First-principles data

formula, symmetry, system, method, average volume per atom [A^3/atom]
orthorhombic Pb₃MgSeTe₃, "Amm2, #38", -, r2SCAN, 32
rhombohedral Cd₄Zn₃S₅Te₂, "R3m, #160", external pressure of 1.5 GPa, r2SCAN, 25
orthorhombic Sn₄CGe₃, "Amm2, #38", -, HSE06, 26
monoclinic ordered Lu₂Pt₂Al₀.₅Ga₀.₅, "C2/m, #12", -, r2SCAN, 20